Crystal	Space group	System	Theory	Remark	Work function [eV]	measured
SnSi	I-4m2	(100) surface, 13.4 Å film	PBE	-	4.2	-
SnTiSe₄	P2/m	sheet, layer number N = 1	optB88-vdW	-	5.9	-
NiAs-type palladium antimonide (112̄0) surface	-	d_slab = 12.3 Å	PBE	-	4.6	-
B2 FeCo (110) surface	-	d_slab = 5.9 Å	PBEsol	-	5.0	-
Ti₂ZrN₃ (100) surface	C2/m	d_slab = 13.0 Å	LDA	-	2.9	-
TaTiGe₂Si₂ (100) surface	C2	d_slab = 8.5 Å	PBE	-	4.3	-
Ru3Pt	Pm-3m	(111) surface, 6.6 Å film	PBEsol	-	5.2	-
NbTiO₄	-	(100) film, approximately 10 Å in thickness, {110}-oriented with respect to the parent tetragonal axes	revPBE+U	-	4.6	-
ScNbS4	P2/m	sheet, 1 layer	rev-vdW-DF2	-	6.2	-
TiMoPt2Ni2	Cm	(010) surface, 5.5 Å film	PBEsol	-	4.5	-
ordered WSi₁.₅Ge₀.₅ (010) surface	Amm2	d_slab = 4.6 Å	PBE	-	4.6	-
RuCoGa2	P4/mmm	(110) surface, 6.2 Å film	PBE	-	4.8	-
copper (Cu)	-	(111) facet, d_slab = 12.6 Å	rSCAN	-	5.0	work function = 4.9 eV (single crystal, (111) face, photoemission)
iron diboride (FeB₂)	Pnma	(100) facet, d_slab = 9.6 Å	r²SCAN	-	5.2	-
GeBi₂Te₄	-	Br_{Te} defect (next to 6 Bi) in a sheet, in-plane strain εxx = εyy = +3%, 25% Br	WC	doubtful	4.1	-
ZrTe2	P-3m1	sheet, 2 layers	LDA	-	5.1	-
SnPdCu₂ (010) surface	P2₁/m	d_slab = 4.4 Å	r²SCAN	-	4.6	-
IrMn₃ (0001) surface	P6₃/mmc	d_slab = 4.0 Å	PBE	doubtful	4.8	-
B₂CTe	R3m	sheet, layer number N = 1	r²SCAN+rVV10+SOC	doubtful	3.9	-
HfTa₂Si₆ (001) surface	C222	d_slab = 6.6 Å	PBE	-	4.2	-
tetragonal diplatinum silicide (101) surface	-	d_slab = 16.4 Å	rev-vdW-DF2	-	5.2	Pt2Si (I4/mmm): work function = 5.6 eV
B1 yttrium bismuthide (110) surface	-	d_slab = 13.2 Å	LDA	-	4.1	-
chromium monoboride (CrB)	Cmcm	(001) facet, d_slab = 8.7 Å	PBEsol	-	4.8	CrB (Cmcm): work function = 3 eV (thermionic emission)
Nb3Al8	C2/m	(110) surface, 7.1 Å film	PBE	-	4.2	-